Compound, Symmetry, Case, Functional, Remark, Result
Ba3SbO6, R-3, "Si substituting for Sb, 1 in 4", r2SCAN, -, density of states N(E) averaged over approximately E_F ± 0.4 eV 0.744 states/eV per atom
ZrTaSe4, P-3m1, "Bi_Se defect (next to 3 Ta), 1 in every 16 substituted", HSE06+D3(BJ), -, density of states N(E) averaged over approximately E_F ± 0.4 eV 0.294 states/eV per atom
Ca3Pd4Bi2, C2/m, "V_Pd^0 defect (9-fold site), 36-atom simulation cell", PBEsol, -, density of states N(E) averaged over approximately E_F ± 0.4 eV 0.362 states/eV per atom
SrMg6In6, C2/m, -, HSE03, -, density of states N(E) averaged over approximately E_F ± 0.4 eV 0.351 states/eV per atom
Mg2Pd8Zn, Cmmm, "Li_Mg defect, 1 in every 6 substituted", r2SCAN+SOC, -, density of states N(E) averaged over approximately E_F ± 0.4 eV 0.705 states/eV per atom
Ca2MgCu4Si3, P-4m2, "Bi_Si defect (4-fold site), 1 in every 12 substituted", LDA, -, density of states N(E) averaged over approximately E_F ± 0.4 eV 0.399 states/eV per atom
PuZnGa, Imma, -, LDA, -, density of states N(E) averaged over approximately E_F ± 0.4 eV 1.667 states/eV per atom; spin polarization P close to the Fermi level 71.93 %; largest single-site spin moment (m_max) 4.899 μB
ZnC, P63/mmc, "Ni_Zn defect, 6.25% Ni substitution", r2SCAN, -, density of states N(E) averaged over approximately E_F ± 0.4 eV 0.169 states/eV per atom
Sc2BiS, Pmmn, -, PBEsol, -, density of states N(E) averaged over approximately E_F ± 0.4 eV 0.571 states/eV per atom
La3Rh4Ga2, C2/m, "V_Rh^0 defect (next to 3 Ga, 4 La and 3 Rh), 27-atom simulation cell", HSE06, -, density of states N(E) averaged over approximately E_F ± 0.4 eV 0.509 states/eV per atom
L10 NiFe, P4/mmm, "Nb substituting for Ni, 1 in 16", BEEF-vdW, -, density of states N(E) averaged over approximately E_F ± 0.4 eV 0.823 states/eV per atom; spin polarization P close to the Fermi level -47.09 %; largest single-site spin moment (m_max) 2.633 μB
Mg3TiCo4, P4/mmm, -, optB88-vdW, -, density of states N(E) averaged over approximately E_F ± 0.4 eV 1.135 states/eV per atom
TaNb2Mo5, I4/mmm, "H_i^0 defect, 32-atom simulation cell", r2SCAN, -, density of states N(E) averaged over approximately E_F ± 0.4 eV 0.514 states/eV per atom
Sr2Pd4SnGe3, P-4m2, -, r2SCAN+SOC, -, density of states N(E) averaged over approximately E_F ± 0.4 eV 0.468 states/eV per atom
CrVO4-type PVO4, -, "v_V^0 defect, 36-atom simulation cell", PBEsol, not the ground state, density of states N(E) averaged over approximately E_F ± 0.4 eV 0.371 states/eV per atom; spin polarization P close to the Fermi level 99.75 %; total spin magnetic moment of the cell 7 μB; largest single-site spin moment (m_max) 1.359 μB
Pt4Al5In, Cm, -, HSE06, -, density of states N(E) averaged over approximately E_F ± 0.4 eV 0.161 states/eV per atom; excess enthalpy over a mechanical mixture of P-3m1 Pt2In3 and P-3m1 Pt2Al3 25.48 meV atom⁻¹
SrNiSnGe2, I4mm, "V_Sn^0 defect, 25-atom simulation cell", r2SCAN, -, density of states N(E) averaged over approximately E_F ± 0.4 eV 0.377 states/eV per atom
Ta2NbB6, P-31m, "V_Ta^0 defect, 27-atom simulation cell", HSE06, -, density of states N(E) averaged over approximately E_F ± 0.4 eV 0.197 states/eV per atom
La3GeS2, P-3m1, "Bi_Ge defect, 1 in every 4 substituted", optPBE-vdW, -, density of states N(E) averaged over approximately E_F ± 0.4 eV 0.523 states/eV per atom
LaSc5Rh4, P4/mmm, "Sc_Rh^0 defect (site 2 of 2), 40-atom simulation cell", MS-B86bl, -, density of states N(E) averaged over approximately E_F ± 0.4 eV 0.704 states/eV per atom
Ir2Al3, P-3m1, "V_Al^0 defect (6-fold site), 45-atom simulation cell", HSE06, -, density of states N(E) averaged over approximately E_F ± 0.4 eV 0.407 states/eV per atom
Mn2CoNi5, P4/mmm, "Ag substituting for Mn (next to 12 Ni), 1 in 8", r2SCAN, -, density of states N(E) averaged over approximately E_F ± 0.4 eV 0.709 states/eV per atom; spin polarization P close to the Fermi level -48.59 %; total spin magnetic moment of the cell 46.12 μB; largest single-site spin moment (m_max) 3.660 μB
HfPd2In, P4/mmm, under +1.6% of biaxial strain in the (001) plane (on the ordered crystal's own axes), r2SCAN, -, density of states N(E) averaged over approximately E_F ± 0.4 eV 0.468 states/eV per atom
RuSn2, I4/mcm, -, SCAN, -, density of states N(E) averaged over approximately E_F ± 0.4 eV 0.619 states/eV per atom